- HfN (space group Fm-3m), free-standing 0.6 nm diameter [110] nanowire, 8 atoms per repeat, as Hf4N4: DFT (r2SCAN) fraction of bulk bonds broken in the ideal cut (bond cutoff 2.7 Å) 33 %, fraction of undercoordinated atoms in the ideal bulk-cut structure 100 %
- TiSi (space group Pnma), free-standing 1.36 nm diameter [010] nanowire, 36 atoms per repeat, as Ti18Si18: DFT (r2SCAN) fraction of bulk bonds broken in the ideal cut (bond cutoff 3.08 Å) 18 %, fraction of undercoordinated atoms in the ideal bulk-cut structure 58 %